compound; space group; system; method; remark; ΔEB(Sc 2p) relative to the same site in the perfect lattice [eV]; Sc 2p core-level shift with respect to the site-averaged pristine bulk value [eV]; initial-state term of ΔEB(Sc 2p) (defective minus perfect crystal, same site) [eV]; screening contribution to the Sc 2p binding-energy shift with respect to the corresponding site in the pristine crystal [eV]
cubic Sc2O3; Ia-3; Mg dopant on a Sc site (MgSc), charge -1, on the Sc site with 6 O at 2.12 Å, atom: Sc with 6 O at 2.08 to 2.17 Å, 3.2 Å from the defect; r2SCAN ΔSCF; such values missed their lab check, which had only other elements; -0.32; -0.35; -0.32; 0.00